Crystal  Space group  Case  Method  Remark  Result
α-quartz SiO2  P3221  Al on Si's site next to a vacancy of O, charge 0, spin 1/2, about C1 symmetry, nucleus: O with 2 Si at 1.60 to 1.62 Å, 1.6 Å from the atom with the most spin, the higher in isotropic coupling's size of 2 such  hybrid DFT (HSE06)  this charge is never the stable one  ¹⁷O Fermi contact term -74.0 MHz; anisotropic ¹⁷O hyperfine coupling constant b (A∥ = a + 2b) -8.49 MHz; ¹⁷O CQ -5.53 MHz; quadrupole asymmetry parameter 0.10; spin-up minus spin-down electron count in the atom's Voronoi cell 0.057 electrons; local s-channel spin population (PAW-sphere projection) 0.008 electrons
monoclinic HfO₂  P2₁/c, no. 14  Mo on the Hf site, charge -1, spin 3/2, about C1 symmetry, nucleus: O with 2 Hf at 2.02 to 2.10 Å and 1 Mo at 2.11 Å, 2.11 Å from the atom with the most spin  PBEsol on HSE06 geometries  -  ¹⁷O Fermi contact term 2.52 MHz; anisotropic ¹⁷O hyperfine coupling constant b (A∥ = a + 2b) 1.36 MHz; ¹⁷O CQ -2.03 MHz; spin-up minus spin-down electron count in the atom's Voronoi cell 0.079 electrons